With DFT (PBEsol), we obtain for AlIn4PSb4 (#99) a volume per atom of 26 Å³ per atom. With DFT (PBE), we obtain for ZnCdO2 (#156) a volume per atom of 14 Å³ per atom. With DFT (PBE), we obtain for Ni3PdSi2 (#164) (at 3 GPa) a volume per atom of 12 Å³ per atom. Calculations on NiCoFe (#156) with r2SCAN+rVV10 yield a density of states within about 0.2 eV of the Fermi energy of 0.971 states/eV per atom, a mean Fermi velocity ⟨v_F⟩ of 3.002 10⁵ m/s, a spin polarization near the Fermi level of -72.61 % and a maximum local spin moment of 2.765 Bohr magnetons. With PET-OMat-S (machine-learned potential), we obtain for Zn2Cd2MgS5 (#160) a compression modulus of 58 GPa. Calculations on Sb4Se3Te3 (#31) ((010) in-plane biaxial strain of +1%, no out-of-plane cell relaxation) with PBE+D3(BJ) yield an average nearest-neighbor distance of 2.787 Å, a shortest Sb–X distance (X in the first shell) of 2.635 Å and a longest Sb bond length in the first coordination shell of 3.557 Å. Calculations on TaTiC (#156) with optB88-vdW yield a density of states within about 0.2 eV of the Fermi energy of 0.953 states/eV per atom and a mean Fermi velocity ⟨v_F⟩ of 2.721 10⁵ m/s. Calculations on NiPtSi (#119) with DFT (PBEsol) yield a density of states within about 0.2 eV of the Fermi energy of 0.507 states/eV per atom and a mean Fermi velocity ⟨v_F⟩ of 5.688 10⁵ m/s. With r2SCAN meta-GGA, we obtain for Cd4CuRh (#97) (with the lattice vectors of RhAuCd4) (remark: doubtful: the k-mesh, or the interpolation on it, may be too coarse) a density of states within about 0.2 eV of the Fermi energy of 0.153 states/eV per atom. With MACE-MPA-0 (machine-learned potential), we obtain for CuRuTaTi (#216) a C11 of 177.3 GPa, a C12 of 188.6 GPa and a C44 of 58.38 GPa. With DFT (PBEsol), we obtain for SnIn2BaO6 (#123) a density of states within about 0.2 eV of the Fermi energy of 0.905 states/eV per atom. With DFT (PBE), we obtain for AlGaIn2N4 (#8) (uniaxial [100] strain of +1.5%) an average electron effective mass of 0.10 mₑ. Calculations on a sheet of SnGeBi4Se8 (-1.2% biaxial strain in its plane) with PET-OMAD-S (machine-learned potential) yield an E_strain of 1.630 meV/atom and a mean in-plane stress (σ_xx + σ_yy)/2 (negative in compression) of -1.089 N/m. Calculations on Hg4SSeTe2 (#156) with Stillinger-Weber (force field) yield a compression modulus of 49 GPa. Calculations on TlCsHBr (#99) with DFT (PBE) yield an E_f of -0.6 eV/atom. Calculations on Zr4C3N (#166) with DFT (PBE) yield a volume per atom of 13 Å³ per atom.